Simulation summary

* gas-phase dissociative ionization e⁻ + Ru(Me-amd)2(CO) → Ru(Me-amd)(CO)⁺ + Me-amd + 2 e⁻, Me-amd: N,N'-dimethylacetamidinato: ωB97M-V//ωB97X-D3(BJ) (remark: not checked against measurements) thermochemical reaction threshold ΔE(0 K) 9.99 eV
* monoclinic hafnium oxide (#14), vacancy on the O sublattice (V_O), O sublattice position coordinated by 4 Hf atoms, mean separation 2.20 Å, total spin magnetization 0 μB (charge state 0), 1 μB (charge state -1): HISS (remark: such values missed their lab check) Franck-Condon photoionization energy for electron release from charge -1 1.37 eV
* the gas-phase reaction [Re(CO)5]2 → 2 Re(CO)5: r2SCAN-D4//PBE0-D3(BJ) (remark: not checked against measurements; the dimer is a loose pair) dissociation enthalpy ΔH at 298 K 216.7 kJ/mol
* amorphous In-Zn mixed oxide with a molar In-to-Zn ratio of 1:5, Zn atom (neighbours O at 1.92, 1.97, 1.99 and 2.02 Å; nearest metal Zn at 2.71 Å; 2.52 Å from the defect) at interstitial H (charge +1; as a hydroxyl; nearest metals Zn at 2.4 Å, Zn at 2.4 Å, Zn at 2.4 Å, Zn at 2.5 Å and Zn at 2.5 Å): HSE06 on r2SCAN geometries (remark: such values missed their lab check; a learned potential made the glass) zinc-67 quadrupolar coupling C_Q -17.6 MHz, electric field gradient asymmetry parameter 0.53
* bare TiN(100), C atom (in CH3O2S; bonded to 3 H and S) of reacted MeSO3H (split into CH3O2S (on Ti) and OH (on Ti)), coverage 0.86 per nm²: PBEsol ΔSCF on r2SCAN+rVV10 geometries (remark: not checked against measurements; other products may be lower; the hole is probably overscreened in this small cell) core-level C 1s binding-energy shift (relative to C bonded to 3 H and S in gaseous MeSO3H, after adding the adsorbate-free surface's work function) -3.30 eV
* GaN(10-10), with one F on each top Ga and one H on each top N, surface N atom (bonded to H and 3 Ga; donating an H bond to F; 1.6 Å below the surface's top heavy atom; one of 6 alike): r2SCAN ΔSCF on r2SCAN+rVV10 geometries (remark: its lab check passed, but had no case like this) vacuum-referenced N 1s core-level binding energy calibrated against one experimental peak 404.74 eV, N 1s core-level shift with respect to the substrate line 1.02 eV, ΔBE_initial(N 1s) vs. substrate peak 0.28 eV, final-state term of ΔEB(N 1s) relative to the substrate peak 0.74 eV
* an isolated pair of neutral Cd and W atoms, lowest electronic state found, head-on collision, by centre-of-mass energy: scalar-relativistic LDA (remark: not checked against measurements; lacks spin-orbit coupling, which matters here) minimum internuclear distance at a collision energy of 1 eV 2.158 Å, minimum internuclear distance at a collision energy of 3 eV 2.013 Å, minimum internuclear distance at a collision energy of 10 eV 1.770 Å, minimum internuclear distance at a collision energy of 30 eV 1.506 Å, minimum internuclear distance at a collision energy of 100 eV 1.215 Å
* OH/NH-covered β-Si3N4(0001), with 6.0 OH nm⁻² and 6.0 NH nm⁻², reaction O-H* + Hf(MeCp)2Me(OMe) → O-Hf(MeCp)2Me* + MeOH (Hf(MeCp)2Me(OMe) = methoxo(methyl)bis(methylcyclopentadienyl)hafnium), 1.50 nm² periodic slab model: r2SCAN+rVV10 (remark: the slab has a lower form) dTS(H–O) of the bond formed in the reaction 1.05 Å, dTS(Hf–O) of the bond formed in the reaction 2.73 Å, dTS(O–H) of the bond cleaved in the reaction 1.44 Å, lower bound for the imaginary normal-mode frequency of the first-order saddle point 65 cm⁻¹
* surface decomposition of SiH2F2* to SiH2F* + F* on the Si termination of tetragonal-phase WSi2(112): rev-vdW-DF2 F-Si separation at the saddle point for the dissociating bond 1.83 Å, TS imaginary mode frequency with a frozen slab (absolute value) 147 cm⁻¹, net Bader charge of the adsorbate at the transition state -0.38 e, zero-point vibrational energy correction to the forward reaction barrier -0.04 eV
* a-SiO2 with an OH site density of 4.1 sites/nm², W(CO)6 adsorbed on a full inhibitor layer of (dimethylamino)trimethylsilane (bound by SiMe3(NMe2) + H* → SiC3H9* + C2H7N; 2.8 per nm²), less one molecule per cell,, 1.45 nm² periodic slab model: transition-state theory on ωB97M-V//r2SCAN+rVV10 (remark: not checked against measurements; one patch of a glass that a learned potential made; the slab has a lower form; with estimated vibrations) Arrhenius E_des for intact molecular desorption at 250 °C 0.56 eV, log10 k_des (k_des in s⁻¹) for desorption of the intact molecule at 150 °C 9.9, log10 k_des (k_des in s⁻¹) for desorption of the intact molecule at 250 °C 11.2, log10 k_des (k_des in s⁻¹) for desorption of the intact molecule at 350 °C 12.0
* diamond cubic Si (Fd-3m), interstitial C next to interstitial H, charge -1, C1 symmetry, local vibrational mode: the 3rd highest of 6, a bend or wag of H across its bond to C: RPBE at r2SCAN's lattice harmonic mode frequency ω (64-site supercell, Brillouin zone sampled at one point) 906 cm⁻¹
* freestanding (110)-oriented tetragonal Hf0.5Zr0.5O2 (P42/nmc) thin film with a thickness of 6 cation layers, indexed on a 3.6 × 3.6 × 5.2 Å cell, Hf and Zr in alternate planes, with 1 × (3 O replaced by 2 N) on each face per 26 Å² cell: r2SCAN+rVV10 (remark: not checked against measurements; the film left that phase as it relaxed, and what it became depends on the search) (d_1,2 − d_bulk)/d_bulk for cation planes numbered from the face with higher E_vac -3.6 %, (d_2,3 − d_bulk)/d_bulk for cation planes numbered from the face with higher E_vac 3.2 %, (d_3,4 − d_bulk)/d_bulk for cation planes numbered from the face with higher E_vac 4.2 %, (d_4,5 − d_bulk)/d_bulk for cation planes numbered from the face with higher E_vac 3.3 %, (d_5,6 − d_bulk)/d_bulk for cation planes numbered from the face with higher E_vac -3.5 %
* native copper oxide modeled as Cu2O(100) with 5.6 bridging OH nm⁻², reaction [C6H6N]* + MoCl5 → Cl* + [C6H6N]MoCl4 at a full inhibitor layer of aniline (bound by aniline + OH* → C6H6N* + H2O; 4.2 per nm²), 1.43 nm² slab cell, gas phase at 10 Pa: transition-state theory on HSE06-D3(BJ)//r2SCAN+rVV10 (remark: not checked against measurements; a surface atom is drawn up, over an unknown barrier; from a constrained structure, not a true saddle; in the adsorbed product the ligand only bridges to the surface; its electronic state is in doubt; other bonds change too; with estimated vibrations) log10 of the back-reaction rate constant in s⁻¹ at 400 °C 5.9
* reaction RuF* + H* → Ru* + HF* on Ru/Si-terminated CsCl-type RuSi(110): harmonic transition-state theory on RPBE//rev-vdW-DF2 (remark: the saddle is only one stage's, and another may be higher; DFT didn't follow the whole path) log10 of the forward rate constant in site⁻¹ s⁻¹ at 200 °C and unit coverages 5.0, log10 of the forward rate constant in site⁻¹ s⁻¹ at 300 °C and unit coverages 6.7, log10 of the forward rate constant in site⁻¹ s⁻¹ at 400 °C and unit coverages 7.8, base-10 logarithm of the per-site reverse rate constant in s⁻¹ at 300 °C and unit coverages 12.8
* gas-phase ion-pair formation e⁻ + SiMe2(OSiMe3)2 → CH3Si(O)(CH3)OSi(CH3)3⁻ + SiMe3⁺ + e⁻, parent molecule: octamethyltrisiloxane: PBE0-D3(BJ)//ωB97X-D3(BJ) (remark: not checked against measurements) thermochemical reaction threshold ΔE(0 K) 8.79 eV
* amorphous In-Zn mixed oxide with a molar In-to-Zn ratio of 1:3, Zn atom (bonded to 4 O; 2.42 Å from the defect) at interstitial H (charge +1; as a hydroxyl; nearest metals Zn at 2.3 Å, Zn at 2.4 Å, Zn at 2.4 Å, Zn at 2.6 Å and Zn at 2.6 Å): HSE06 on r2SCAN geometries (remark: such values missed their lab check; a learned potential made the glass; the sign means little, as η is near 1) zinc-67 quadrupolar coupling C_Q 15.6 MHz